Relaxed structures from a DFT study of F on C's site at the C core of the 90° Shockley partial in SiC (F-43m)

They can include metastable forms and reference structures, such as a clean host or a free molecule. Learned potentials proposed many of the starting structures, and made any amorphous part.

The defect in the dipole's cell (C287FSi288, charge +1), relaxed in r2SCAN:
576
Lattice="15.0888 -15.1411 0.0158 16.9147 15.1411 -0.0209 0 0 12.3218" pbc="T T T"
C 15.721 -12.929 0.013
Si 17.467 -12.284 0.013
C 12.054 -10.435 0.011
C 8.431 -7.915 0.009
C 13.82 -7.891 0.006
Si 15.608 -7.257 0.005
C 15.644 -5.366 0.005
C 20.934 -5.368 0.006
Si 22.708 -4.772 0.021
Si 6.6 -4.697 0.009
Si 17.433 -4.733 0.003
C 22.772 -2.877 0.022
C 27.874 -2.938 0.021
C 6.528 -2.807 0.005
C 17.539 -2.842 0.001
Si 2.882 -2.193 0.011
Si 14.029 -2.203 0.002
C 2.627 -0.308 0.034
C 14.286 -0.318 0.003
Si 0.827 0.319 0.007
Si 6.055 0.362 0.016
C 16.256 2.21 -0.002
C 21.578 2.179 0.003
Si 18.043 2.848 -0.003
Si 29.095 2.814 0.01
Si 12.813 2.897 0
C 18.133 4.736 0
C 23.497 4.711 0.03
C 12.859 4.764 0.005
Si 25.338 5.289 -0.001
Si 14.619 5.376 0.002
Si 19.919 5.37 0.008
C 9.339 7.248 -0.003
C 14.633 7.252 0.006
C 19.954 7.261 0.001
Si 11.103 7.853 0.019
Si 16.395 7.887 0
Si 21.74 7.902 0.006
C 11.087 9.718 0.048
C 16.366 9.772 -0.003
C 21.727 9.795 -0.005
Si 12.84 10.34 0.011
Si 18.128 10.411 -0.007
C 18.04 12.298 -0.013
Si 14.5 12.887 -0.01
Si 10.909 0.499 0.138
C 27.362 2.107 0.054
Si 24.551 -2.306 0.165
Si 23.291 2.876 0.203
C 25.126 -0.48 0.613
Si 8.811 0.505 1.167
C 26.636 -0.511 1.337
C 9.41 -2.74 1.448
C 14.742 -10.409 1.549
C 20.032 -10.363 1.531
Si 11.134 -9.813 1.55
Si 16.51 -9.77 1.547
C 11.127 -7.898 1.545
C 16.492 -7.884 1.545
C 21.777 -7.875 1.538
Si 12.929 -7.26 1.547
Si 23.546 -7.287 1.55
Si 18.263 -7.248 1.544
C 12.965 -5.359 1.547
C 18.295 -5.365 1.543
C 7.549 -5.307 1.543
Si 9.367 -4.669 1.506
Si 14.771 -4.733 1.546
Si 20.07 -4.748 1.545
C 20.155 -2.861 1.538
C 14.877 -2.84 1.548
Si 11.336 -2.157 1.526
Si 16.693 -2.206 1.54
C 22.175 -0.371 1.484
C 16.926 -0.318 1.528
Si 18.742 0.312 1.504
Si 30.21 0.303 1.526
C 3.267 2.23 1.535
C 13.634 2.217 1.541
C 18.913 2.204 1.538
C 8.444 2.319 1.466
Si 26.294 2.725 1.532
Si 15.406 2.849 1.542
Si 4.986 2.907 1.517
Si 10.194 2.948 1.524
C 15.483 4.735 1.542
C 20.816 4.723 1.548
C 26.239 4.652 1.534
C 10.214 4.797 1.538
Si 6.697 5.407 1.508
Si 11.982 5.382 1.544
Si 17.256 5.372 1.542
C 17.283 7.26 1.541
C 22.652 7.267 1.549
Si 13.746 7.868 1.549
Si 19.06 7.899 1.54
C 19.04 9.791 1.536
Si 15.469 10.389 1.54
Si 20.819 10.437 1.535
C 15.388 12.272 1.532
Si 17.124 12.927 1.528
C 16.912 14.817 1.526
C 13.085 -12.944 1.563
Si 14.836 -12.297 1.559
Si 7.541 -7.239 1.554
C 23.545 -5.435 1.559
Si 25.295 -4.833 1.625
C 3.829 -2.81 1.555
Si 21.931 -2.267 1.552
Si 26.987 -2.347 1.564
Si 5.615 -2.144 1.568
C 5.344 -0.257 1.613
C 11.751 -0.304 1.589
Si 3.49 0.345 1.565
Si 13.492 0.325 1.559
C 24.344 2.127 1.574
Si 20.712 2.821 1.565
Si 22.616 5.365 1.587
C 11.986 7.245 1.557
C 13.721 9.741 1.554
C 25.273 -2.986 1.715
Si 23.923 0.231 1.842
C 9.089 -0.281 2.892
Si 8.602 -2.108 3.02
C 29.295 -0.341 3.017
Si 21.337 0.272 3.017
Si 27.423 0.255 2.971
Si 7.577 2.951 3.015
C 7.578 4.806 3.042
C 15.729 -12.927 3.096
Si 17.475 -12.284 3.096
C 12.049 -10.43 3.088
C 17.398 -10.4 3.087
Si 13.837 -9.786 3.087
Si 19.152 -9.757 3.081
C 8.438 -7.892 3.092
C 13.823 -7.891 3.086
C 19.133 -7.883 3.083
Si 15.609 -7.257 3.085
Si 20.896 -7.268 3.08
Si 10.236 -7.237 3.082
C 15.647 -5.367 3.084
C 20.907 -5.408 3.085
C 10.256 -5.31 3.07
Si 22.672 -4.838 3.093
Si 12.081 -4.709 3.086
Si 17.433 -4.734 3.083
Si 6.653 -4.639 3.091
C 22.683 -3.008 3.09
C 27.862 -2.911 3.111
C 12.164 -2.81 3.096
C 17.537 -2.845 3.08
C 6.65 -2.673 3.09
Si 2.875 -2.194 3.089
Si 14.022 -2.194 3.091
Si 19.327 -2.221 3.077
C 2.636 -0.305 3.09
C 14.289 -0.31 3.112
C 19.545 -0.329 3.055
Si 0.841 0.323 3.076
Si 10.859 0.344 3.091
Si 16.092 0.322 3.088
C 11.006 2.236 3.059
C 16.262 2.211 3.081
C 21.635 2.166 3.09
C 27.235 2.155 3.063
C 5.824 2.354 3.068
Si 18.051 2.846 3.081
Si 29.041 2.812 3.061
Si 12.777 2.854 3.075
C 12.837 4.735 3.083
C 18.139 4.74 3.079
C 23.532 4.688 3.12
Si 25.35 5.325 3.083
Si 9.339 5.404 3.074
Si 14.606 5.361 3.082
Si 19.929 5.374 3.086
C 14.625 7.241 3.086
C 9.336 7.259 3.083
C 19.965 7.274 3.079
Si 11.105 7.851 3.103
Si 16.389 7.883 3.081
Si 21.758 7.92 3.085
C 11.092 9.706 3.131
C 16.363 9.768 3.079
C 21.76 9.835 3.074
Si 12.833 10.352 3.098
Si 18.125 10.41 3.074
C 18.035 12.296 3.067
Si 14.479 12.91 3.061
Si 6.019 0.504 3.215
Si 23.506 2.768 3.171
Si 24.366 -2.341 3.266
C 23.854 -0.498 3.722
Si 8.108 0.511 4.25
C 22.312 -0.488 4.402
C 8.435 2.323 4.55
C 13.039 -12.944 4.625
Si 14.815 -12.303 4.629
C 14.735 -10.412 4.629
C 20.031 -10.359 4.631
Si 11.151 -9.785 4.629
Si 16.506 -9.774 4.628
C 11.138 -7.879 4.622
C 16.489 -7.887 4.626
C 21.778 -7.873 4.622
Si 12.936 -7.252 4.625
Si 18.26 -7.252 4.623
Si 23.546 -7.276 4.639
Si 7.54 -7.233 4.634
C 12.972 -5.356 4.622
C 18.29 -5.372 4.624
C 23.546 -5.418 4.647
C 7.549 -5.306 4.631
Si 20.063 -4.761 4.624
Si 9.366 -4.667 4.622
Si 14.776 -4.732 4.624
C 20.141 -2.884 4.621
C 3.813 -2.827 4.622
C 14.886 -2.843 4.624
C 9.403 -2.74 4.619
Si 21.912 -2.319 4.612
Si 26.971 -2.276 4.636
Si 16.698 -2.205 4.621
Si 5.581 -2.145 4.628
C 26.744 -0.382 4.555
C 16.936 -0.318 4.621
Si 3.43 0.337 4.647
Si 13.427 0.337 4.648
Si 18.735 0.317 4.603
Si 30.167 0.304 4.574
C 3.263 2.231 4.623
C 13.62 2.219 4.62
C 18.93 2.21 4.614
Si 15.399 2.846 4.616
Si 20.75 2.83 4.616
Si 26.341 2.807 4.636
Si 4.984 2.913 4.621
Si 10.188 2.903 4.598
C 15.478 4.733 4.62
C 20.822 4.729 4.621
C 26.274 4.708 4.62
C 10.21 4.77 4.609
Si 6.699 5.406 4.594
Si 11.976 5.372 4.626
Si 17.253 5.371 4.616
Si 22.629 5.354 4.64
C 11.984 7.238 4.639
C 17.281 7.258 4.618
C 22.655 7.266 4.624
Si 13.745 7.864 4.627
Si 19.057 7.897 4.616
C 13.721 9.737 4.629
C 19.036 9.786 4.612
Si 15.466 10.394 4.616
Si 20.813 10.431 4.611
C 15.38 12.283 4.604
Si 17.12 12.931 4.603
C 16.901 14.823 4.586
Si 25.303 -4.819 4.687
C 25.282 -2.962 4.746
Si 11.294 -2.158 4.651
C 5.172 -0.283 4.682
C 11.569 -0.272 4.695
C 24.549 2.147 4.731
Si 24.999 0.26 4.957
C 7.83 -0.286 5.96
Si 8.323 -2.14 6.093
C 19.635 -0.331 6.104
C 29.373 -0.344 6.128
Si 21.512 0.268 6.05
Si 27.58 0.257 6.087
C 21.667 2.171 6.132
C 5.876 2.258 6.145
Si 18.043 2.848 6.143
Si 7.587 2.938 6.103
C 7.577 4.795 6.129
Si 9.341 5.392 6.149
C 18.04 12.299 6.145
Si 14.483 12.902 6.144
C 15.719 -12.928 6.168
Si 17.467 -12.283 6.171
C 12.052 -10.422 6.172
C 17.397 -10.396 6.169
Si 13.839 -9.782 6.171
Si 19.15 -9.739 6.163
C 8.438 -7.887 6.177
C 13.823 -7.887 6.168
C 19.138 -7.864 6.164
Si 15.609 -7.255 6.167
Si 10.241 -7.246 6.164
Si 20.907 -7.248 6.163
C 15.646 -5.364 6.167
C 20.931 -5.372 6.168
C 10.271 -5.335 6.151
Si 22.703 -4.776 6.186
Si 6.601 -4.695 6.17
Si 12.091 -4.72 6.162
Si 17.434 -4.733 6.165
C 22.759 -2.884 6.19
C 27.858 -2.923 6.168
C 6.529 -2.806 6.167
C 12.194 -2.828 6.161
C 17.542 -2.842 6.163
Si 2.882 -2.192 6.171
Si 14.031 -2.201 6.163
Si 19.34 -2.217 6.154
C 2.627 -0.307 6.192
C 14.288 -0.317 6.164
Si 0.827 0.321 6.163
Si 16.082 0.321 6.15
Si 6.057 0.363 6.177
C 16.255 2.211 6.153
C 27.26 2.153 6.171
C 11.062 2.346 6.154
Si 23.519 2.777 6.205
Si 29.05 2.823 6.157
Si 12.812 2.898 6.16
C 18.133 4.738 6.154
C 23.532 4.697 6.179
C 12.858 4.764 6.166
Si 25.347 5.331 6.162
Si 14.618 5.376 6.162
Si 19.921 5.372 6.15
C 9.338 7.249 6.16
C 14.633 7.252 6.165
C 19.954 7.265 6.155
Si 11.102 7.855 6.181
Si 16.394 7.889 6.158
Si 21.741 7.908 6.155
C 11.084 9.721 6.21
C 16.367 9.773 6.155
C 21.727 9.799 6.151
Si 12.834 10.349 6.166
Si 18.129 10.413 6.151
Si 24.529 -2.31 6.341
Si 10.909 0.499 6.3
C 25.066 -0.474 6.791
Si 8.811 0.505 7.329
C 26.611 -0.505 7.483
C 9.411 -2.739 7.61
C 8.445 2.32 7.628
C 13.075 -12.945 7.699
Si 14.83 -12.298 7.707
C 14.74 -10.409 7.71
C 20.032 -10.362 7.692
Si 11.132 -9.813 7.714
Si 16.509 -9.77 7.709
C 11.126 -7.898 7.708
C 16.492 -7.883 7.707
C 21.777 -7.873 7.7
Si 12.929 -7.26 7.709
Si 23.546 -7.283 7.713
Si 7.541 -7.235 7.718
Si 18.264 -7.247 7.706
C 12.965 -5.359 7.708
C 18.296 -5.363 7.706
C 23.545 -5.429 7.724
C 7.549 -5.305 7.709
Si 9.368 -4.668 7.67
Si 14.772 -4.733 7.707
Si 20.071 -4.745 7.708
C 20.158 -2.857 7.704
C 3.83 -2.81 7.715
C 14.878 -2.839 7.709
Si 21.933 -2.256 7.72
Si 26.983 -2.342 7.715
Si 11.337 -2.157 7.688
Si 16.694 -2.205 7.7
Si 5.616 -2.143 7.729
C 22.181 -0.36 7.66
C 16.929 -0.318 7.687
Si 3.491 0.345 7.724
Si 13.492 0.325 7.719
Si 18.747 0.313 7.656
Si 30.203 0.303 7.666
C 3.267 2.231 7.694
C 13.634 2.217 7.701
C 18.913 2.205 7.673
Si 26.284 2.728 7.728
Si 15.406 2.849 7.698
Si 20.71 2.826 7.65
Si 4.986 2.908 7.677
Si 10.194 2.948 7.686
C 15.483 4.735 7.701
C 20.813 4.729 7.684
C 26.237 4.654 7.701
C 10.214 4.797 7.7
Si 6.697 5.409 7.669
Si 11.982 5.381 7.705
Si 17.256 5.372 7.696
Si 22.609 5.384 7.685
C 11.986 7.244 7.717
C 17.284 7.26 7.699
C 22.649 7.28 7.695
Si 13.746 7.868 7.706
Si 19.06 7.9 7.695
C 13.721 9.741 7.706
C 19.04 9.791 7.694
Si 15.469 10.389 7.695
Si 20.819 10.438 7.692
C 15.386 12.273 7.681
Si 17.122 12.928 7.682
C 16.908 14.818 7.676
Si 25.297 -4.83 7.79
C 5.345 -0.257 7.774
C 11.752 -0.304 7.75
C 25.274 -2.983 7.883
C 24.348 2.141 7.862
Si 23.924 0.257 8.06
C 9.089 -0.281 9.054
Si 27.472 0.212 9.112
Si 23.267 2.918 9.135
C 15.727 -12.929 9.248
C 12.046 -10.447 9.249
C 17.399 -10.399 9.248
Si 19.153 -9.754 9.242
C 13.819 -7.897 9.247
C 19.136 -7.879 9.244
Si 10.229 -7.252 9.246
Si 15.607 -7.259 9.247
Si 20.9 -7.261 9.242
C 15.645 -5.369 9.246
C 20.915 -5.396 9.248
C 10.253 -5.32 9.233
Si 12.077 -4.715 9.248
Si 17.433 -4.734 9.245
C 17.537 -2.844 9.242
Si 2.874 -2.196 9.249
Si 19.327 -2.217 9.24
Si 8.602 -2.108 9.182
C 29.327 -0.357 9.165
C 2.636 -0.306 9.247
C 19.543 -0.324 9.218
Si 0.84 0.321 9.23
Si 16.092 0.321 9.246
Si 21.329 0.281 9.177
C 27.305 2.105 9.193
C 11.007 2.235 9.22
C 16.263 2.21 9.236
C 21.548 2.193 9.216
C 5.823 2.354 9.229
Si 18.05 2.846 9.226
Si 29.068 2.798 9.214
Si 12.778 2.853 9.236
Si 7.577 2.951 9.176
C 12.839 4.734 9.244
C 18.139 4.738 9.234
C 23.479 4.743 9.25
C 7.578 4.807 9.204
Si 25.334 5.288 9.245
Si 9.339 5.404 9.235
Si 14.608 5.361 9.241
Si 19.926 5.374 9.231
C 14.626 7.241 9.245
C 9.337 7.259 9.244
C 19.965 7.273 9.236
Si 16.391 7.882 9.239
Si 21.755 7.922 9.238
C 16.363 9.767 9.236
C 21.758 9.836 9.234
Si 18.125 10.408 9.233
C 18.035 12.295 9.224
Si 14.491 12.899 9.215
Si 17.474 -12.284 9.253
Si 13.834 -9.791 9.25
C 8.431 -7.915 9.26
Si 22.681 -4.818 9.258
Si 6.652 -4.639 9.254
C 22.702 -2.974 9.26
C 27.874 -2.925 9.256
C 12.162 -2.814 9.257
C 6.649 -2.673 9.252
Si 14.02 -2.197 9.251
C 14.289 -0.312 9.272
Si 10.859 0.344 9.252
Si 11.107 7.849 9.263
C 11.096 9.702 9.291
Si 12.839 10.344 9.251
Si 24.39 -2.307 9.442
Si 6.018 0.504 9.376
C 23.895 -0.401 9.942
Si 8.107 0.511 10.411
C 22.325 -0.438 10.583
C 26.865 -0.455 10.718
Si 30.187 0.294 10.733
C 8.435 2.322 10.71
C 16.913 14.819 10.745
C 13.061 -12.954 10.785
Si 14.827 -12.306 10.789
C 14.738 -10.415 10.79
C 20.031 -10.358 10.791
Si 11.122 -9.85 10.791
Si 16.508 -9.774 10.788
C 11.116 -7.922 10.783
C 16.49 -7.886 10.787
C 21.78 -7.871 10.782
Si 12.924 -7.272 10.786
Si 23.548 -7.274 10.798
Si 7.537 -7.242 10.795
Si 18.262 -7.249 10.784
C 12.963 -5.371 10.783
C 18.293 -5.367 10.785
C 23.551 -5.415 10.806
C 7.546 -5.312 10.792
Si 20.068 -4.753 10.785
Si 25.309 -4.82 10.845
Si 9.363 -4.674 10.783
Si 14.771 -4.739 10.785
C 20.149 -2.871 10.783
C 3.811 -2.829 10.784
C 14.881 -2.847 10.785
C 9.402 -2.744 10.779
Si 21.923 -2.291 10.779
Si 27.012 -2.316 10.799
Si 11.293 -2.161 10.812
Si 16.694 -2.207 10.782
Si 5.58 -2.145 10.789
C 5.169 -0.283 10.842
C 16.929 -0.319 10.782
Si 3.427 0.337 10.807
Si 13.427 0.336 10.808
Si 18.724 0.316 10.764
C 3.26 2.23 10.783
C 13.623 2.218 10.781
C 18.906 2.21 10.775
F 23.711 2.489 10.792
Si 26.434 2.549 10.811
Si 15.403 2.845 10.777
Si 20.694 2.846 10.776
Si 4.982 2.913 10.781
Si 10.189 2.903 10.759
C 26.211 4.562 10.783
C 15.481 4.732 10.781
C 20.804 4.736 10.783
C 10.211 4.769 10.769
Si 6.699 5.407 10.755
Si 11.977 5.37 10.787
Si 17.257 5.368 10.778
Si 22.594 5.38 10.798
C 11.985 7.236 10.799
C 17.282 7.256 10.779
C 22.646 7.273 10.787
Si 13.746 7.862 10.788
Si 19.058 7.894 10.778
C 13.723 9.734 10.789
C 19.036 9.783 10.773
Si 15.469 10.388 10.776
Si 20.812 10.428 10.773
C 15.387 12.275 10.764
Si 17.125 12.928 10.763
C 25.304 -2.963 10.903
C 11.569 -0.274 10.856
Si 25.219 0.287 11.116
C 7.828 -0.287 12.12
Si 21.487 0.267 12.22
C 17.398 -10.396 12.33
Si 13.839 -9.784 12.33
Si 19.151 -9.738 12.324
C 19.14 -7.863 12.325
Si 10.233 -7.263 12.323
Si 20.909 -7.246 12.323
C 10.267 -5.347 12.31
Si 12.086 -4.727 12.322
C 12.191 -2.833 12.321
Si 19.336 -2.216 12.315
Si 8.322 -2.141 12.253
C 29.423 -0.363 12.301
C 19.622 -0.327 12.266
Si 27.655 0.212 12.278
Si 16.08 0.32 12.314
C 5.875 2.258 12.305
C 11.064 2.345 12.314
Si 7.587 2.937 12.263
C 7.577 4.794 12.289
Si 9.341 5.391 12.308
